Crystal; Space group; Theory; Result
Al2In2P3As; Amm2, no. 38; PBEsol; "density 4.013 g/cm³; mean distance to the nearest neighbour 2.433 Å; lattice constant a 4.051 Å; lattice constant b 8.074 Å; lattice constant c 11.42 Å; mean distance from In to its 4 nearest neighbours 2.547 Å"
LiAg2NbS4; P-42m; PBEsol; "density 3.514 g/cm³; mean distance to the nearest neighbour 2.380 Å; lattice constant a 5.865 Å; lattice constant c 6.097 Å; mean distance from Li to its 4 nearest neighbours 2.472 Å; mean distance from Ag to its 4 nearest neighbours 2.511 Å"